Calculated properties

tetragonal Y₂Au₃Al₄Si (space group P4̄m2) by DFT (r2SCAN) → density of electronic states at ε_F 0.34 per eV per atom
orthorhombic SrTeO₄ (space group Pbcn) by hybrid DFT (HSE06) → calculated band-gap energy 4.32 eV
Y2Pt4CuAs3 (space group P-4m2) by DFT (r2SCAN) → ΔH_f -0.83 eV/atom
LaCuAl4 (space group Cmcm) by DFT (r2SCAN) → lightness (L*) 84, CIELAB a* (+ red, − green) 0.00, CIE b* -1, C*_ab 1